Computed values

orthorhombic BaMnF4 (Cmc21) by r2SCAN+U (on a learned potential's structures, which DFT didn't relax again where its forces were small, with any size correction from that potential's own relaxations) (remark: here with no correction for the supercell's size) => activation energy for fluorine migration by the vacancy mechanism along the most favourable path 0.31 eV
orthorhombic CsPrF4 (Pnma), ion: F, by: vacancy, directions: 1 by r2SCAN+rVV10 (on a learned potential's structures, which DFT didn't relax again where its forces were small, with any size correction from that potential's own relaxations) => activation energy for fluorine migration by the vacancy mechanism along the most favourable path 0.19 eV